Computed values

Within rev-vdW-DF2//r²SCAN+rVV10, the etch step COF2(g) → COF (on 1 O) + F (on 1 Ti) (COF2 breaking its C-F bond) on clean rutile TiO$_2$(110) surface (1.15 nm² cell) (remark: not checked against measurements; sensitive to the slab's thickness) is found to have an adsorption energy before reaction (negative if bound) of -0.57 eV and a reaction energy (from the separated reactants to the product) of -1.61 eV.
Within RPBE//r²SCAN+rVV10, the etch step (*Ge)SiH2F + H(g) → *Ge• + SiH3F(g) (H• breaking the last Si-Ge back bond, from the Si side) on slab of Ge(111) whose top-layer atoms are each capped with one H (1.25 nm² cell) (remark: not checked against measurements) is found to have an adsorption energy before reaction (negative if bound) of 0.08 eV, a reaction energy (from the separated reactants to the separated products) of -1.58 eV, a reaction energy (from the separated reactants to the adsorbed products, before desorption) of -1.46 eV and a desorption energy of the gaseous product of -0.12 eV.
The etch step (*O)3SiF + COF2(g) → (*O)2SiF2 + *OCOF (COF2 breaking the Si-O back bond) on SiO$_2$(101) (α-cristobalite, 4.9 F/nm²) (1.63 nm² cell) was studied in r²SCAN+rVV10 (remark: not checked against measurements), where its adsorption energy before reaction (negative if bound) equals -0.32 eV, its reaction energy (from the separated reactants to the product) equals 0.15 eV and its reaction energy (from the separated reactants to the product, at the best site found) equals 0.10 eV.
The etch step (*Si)GeHF2 + H2O(g) → *SiH + GeHF2(OH)(g) (H2O breaking the last Ge-Si back bond) on Si(111), with one H on each top Si atom (1.15 nm² cell) was studied in ωB97M-V//r²SCAN+rVV10 with a CCSD(T) cluster correction (remark: not checked against measurements), where its adsorption energy before reaction (negative if bound) equals -0.25 eV, its reaction energy (from the separated reactants to the separated products) equals 0.10 eV, its reaction energy (from the separated reactants to the adsorbed products, before desorption) equals -0.12 eV and its desorption energy of the gaseous product equals 0.21 eV.
The ligand transfer F* + Al(C2H5)3 → C2H5* + AlF(C2H5)2, which hands C2H5 to a top Hf atom (originally bonded to 5 F and 3 O) on fluorinated monoclinic HfO$_2$($\bar{1}$11) surface at a F coverage of 18.3 nm⁻² (1.31 nm² cell) was studied in rev-vdW-DF2//r²SCAN+rVV10 (remark: not checked against measurements; the starting site has a lower form; the surface is metastable, as it has a lower form), where its adsorption energy before reaction (negative if bound) equals -0.75 eV, its reaction energy (from the separated reactants to the separated products) equals 0.16 eV, its reaction energy (from the separated reactants to the adsorbed products, before desorption) equals -1.45 eV and its desorption energy of the gaseous product equals 1.61 eV.
The ligand transfer F* + SiHCl(CH3)2 → Cl* + SiHF(CH3)2, which hands Cl to a top Al atom (originally bonded to 5 F) on α-AlF$_3$(01$\bar{1}$2) at the pentacoordinated surface site (1.92 nm² cell) was studied in r²SCAN+rVV10 (remark: not checked against measurements), where its adsorption energy before reaction (negative if bound) equals -1.11 eV and its reaction energy (from the separated reactants to the adsorbed products, before desorption) equals -0.95 eV.
The ligand transfer F* + GeCl4 → Cl* + GeFCl3, which hands Cl to a top Al atom (originally bonded to 3 O and 3 F) on fluorinated α-Al$_2$O$_3$(0001) with 15.3 F/nm² (1.37 nm² cell) was studied in ωB97M-V//r²SCAN+rVV10 (remark: not checked against measurements), where its adsorption energy before reaction (negative if bound) equals -0.33 eV and its reaction energy (from the separated reactants to the separated products, in the surface's lowest form found) equals 1.17 eV.
Within rev-vdW-DF2//r²SCAN+rVV10, the reaction GeH4(g) → GeH3* + H* (dissociative adsorption; GeH3 goes to the P atom and H to the Si atom) at the two atoms of one dimer (bare Si and bare P) on bare silicon (001) wafer surface, 2×1 reconstructed (2.36 nm² cell) (remark: not checked against measurements) is found to have an adsorption energy before reaction (negative if bound) of -0.20 eV and a reaction energy (from the separated reactants to the product) of -1.53 eV.